Computed values

At the DFT-HSE06 level, a (11-20) slab of LaAu2ZnAl2 intermetallic (space group P-3m1) (6.6 Å thin film) shows a work function of 4.03 eV.
At the v2-sregTM level, a (110) slab of MgYPdAg intermetallic (space group F-43m) (12.0 Å thin film) shows a work function of 3.47 eV.
At the DFT-HSE06 level, a (110) slab of Cu8Si (copper silicide) (space group I4/mmm) (16.0 Å thin film) shows a work function of 4.38 eV.
At the r2SCAN+SOC level, a (110) slab of ordered Hf0.5Ti0.5Ag (space group P4mm) (4.7 Å thin film) shows a work function of 4.05 eV.
According to vdW-DF2, a (001) slab of TiGe (titanium germanide) (space group Cmcm) (12.8 Å thin film) has a work function of 3.94 eV.
According to DFT-PBEsol, the (110) surface of Ta4W5Mo (space group P4/mmm) (4.5 Å film) has a work function of 4.70 eV.
According to DFT-r2SCAN, a (10-11) slab of CaSn2Bi2 intermetallic (space group R-3m) (7.7 Å thin film) has a work function of 4.23 eV.
At the r2SCAN+SOC level, a (100) slab of TiNb2Si2 (titanium niobium silicide) (space group P4/mbm) (10.0 Å thin film) shows a work function of 4.03 eV.
At the MS1 level, a (10-10) slab of RuAl6Si2 (ruthenium aluminum silicide) (space group P-62m) (5.8 Å thin film) shows a work function of 3.98 eV.
According to mTASK, the (101) surface of Sr5O4 (space group I4/m) (8.8 Å film) has a work function of 2.41 eV.
According to DFT-PBEsol, a (001) slab of Sr3ZnIn intermetallic (space group Cmcm) (11.3 Å thin film) has a work function of 2.91 eV.
According to HSEsol, a (101) slab of ordered Zr0.2Ti0.8 (space group I4/m) (10.5 Å thin film) has a work function of 3.60 eV.
At the DFT-PBEsol level, a (100) slab of HfZrCN (space group I-4m2) (6.9 Å thin film) shows a work function of 2.97 eV.
At the DFT-HSE06 level, the As(Te) defect (site 4 of 4) in a sheet of ZrTiSe2Te2 (1 in every 12 substituted) shows a work function of 5.40 eV.
At the DFT-HSE06 level, a (100) slab of Tc2P3 (technetium phosphide) (space group C2/m) (10.2 Å thin film) shows a work function of 5.19 eV.
According to HSE12s, the (100) surface of ZrInTe (space group I4/mmm) (4.0 Å film) has a work function of 4.23 eV.
As measured, VO2 (P21/c) has a work function of 4.81 eV. At the DFT-PBEsol level, a (100) slab of VO2 (vanadium oxide) (space group P-1) (9.2 Å thin film) shows a work function of 5.86 eV.
At the DFT-PBEsol level, a (010) slab of Ti2W intermetallic (space group P2_1/m) (11.2 Å thin film) shows a work function of 4.44 eV.
At the r2SCAN+SOC level, a (101) slab of Ca2LaZn3 intermetallic (space group P4/mmm) (10.3 Å thin film) shows a work function of 3.03 eV.
According to DFT-r2SCAN, a (11-20) film of CaLa2P (calcium lanthanum phosphide) (slab thickness of about 8 Å, indexed in the ordered cell, Ca atoms nearest the surface replaced with Sr) has a work function of 2.68 eV.
At the DFT-r2SCAN level, a (010) slab of La8AgGa2 intermetallic (space group C2/m) (7.7 Å thin film) shows a work function of 3.00 eV.
According to DFT-HSE06, a (0001) film of Ti3W4 intermetallic (~13 Å thick ({111} of the parent cubic lattice), outermost W replaced by Ta) has a work function of 3.67 eV.
According to DFT-PBEsol, a (001) slab of LaPtGe2 (lanthanum platinum germanide) (space group Cmcm) (4.4 Å thin film) has a work function of 4.05 eV.
At the r2SCAN+D3(BJ) level, a (101) slab of BaMg3La2 intermetallic (space group P4/mmm) (11.4 Å thin film) shows a work function of 2.85 eV.